DFT results

InAl3N4 (space group P3m1), (11-20) surface, 8.0 Å film
functional: PET-OMAD-S (machine-learned potential)
surface formation energy: 1.8 J m⁻²